Calculations on CsNb2Sb2 (P-3m1) with r2SCAN+rVV10 yield a formation energy from the elements of -0.41 eV/atom.

With r2SCAN+rVV10, we obtain for Cd3ZnTe4 (P3m1) a cell volume per atom of 33.0 A^3/atom.

With r²SCAN, we obtain for breyite (CaSiO3) an elongation of the equilibrium morphology of 1.25, an equilibrium crystal shape (ECS) flatness of 1.5, a Wulff area ratio A_{hkl}/A_total for the dominant form of 44 %, an area-averaged γ of the equilibrium crystal shape (ECS) of 0.68 J/m^2, an energy of formation of a 5 nm nanocrystal of -3.184 eV/atom and a particle sphericity from the Wulff construction of 0.79.

With r²SCAN, we obtain for a (102)-oriented surface of ThCuGeN (P4/nmm) (remark: on (102), nearest to N and Th) an activation barrier Ea for NH3(ads) dissociation calculated with the r2SCAN functional of 0.65 eV, an ETS for NH3 dissociation in r2SCAN of -0.27 eV and a r²SCAN co-adsorption energy of adjacent NH3 fragments of -0.81 eV.

Calculations on InAlS2 (C2/c) with r2SCAN+rVV10 yield a magnetization M of 0.00 μB/atom.

With HSE06, we obtain for CsSr3Cu11AuO16 (C2/m) (remark: the magnetic order is undecided) a magnetization M of 0.00 μB/atom.

With HSE06, we obtain for Cu2V4O11 (C2/m) a theoretical minimum vertical gap between the valence and conduction bands of 1.29 eV, a calculated density of 2.74 g/cc and a decomposition energy (negative if stable) of 69 meV per atom.

With r²SCAN, we obtain for YTcN2 (Pnma) a theoretical Eg of 0.00 eV.

With r²SCAN, we obtain for V6Cd3C4 (P-31m) a cell volume per atom of 12.5 A^3/atom.

Calculations on SrMgPd (Pnma) with r²SCAN yield a calculated density of 4.84 g/cc, a decomposition energy (negative if stable) of -23 meV per atom, an atomization energy per atom of 3.07 eV/atom and a DOS at EF of 0.40 per eV per atom.

With r2SCAN+rVV10, we obtain for Sr2AgAsTe (P63/mmc) a formation energy from the elements of -1.36 eV/atom.

With r²SCAN, we obtain for a (0001)-oriented surface of Co3RuPd2 (R3m) (remark: on the second side of (0001), next to Pd) an activation barrier Ea for H2O(ads) dissociation calculated with the r2SCAN functional of 1.53 eV, a ΔE‡_diss from H2O(g) (r²SCAN) of 1.25 eV, a r²SCAN co-adsorption energy of adjacent H2O fragments of 0.83 eV and an ETS for H2O dissociation in r2SCAN of 1.25 eV.

With r²SCAN, we obtain for the (010) surface of MgNiIr5CdB2 (Cmmm) a γ_surf of 1.89 J/m^2.

Calculations on Sc7ThN8 (Fm-3m) with r²SCAN yield a calculated density of 5.57 g/cc, a decomposition energy (negative if stable) of 90 meV per atom, an atomization energy per atom of 6.56 eV/atom and a DOS at EF of 0.12 per eV per atom.

Calculations on W5Si6 (I4/mmm) with r²SCAN yield a formation energy from the elements of -0.25 eV/atom.

With r²SCAN, we obtain for TiSi2N4 (R-3m) a formation energy from the elements of -1.30 eV/atom.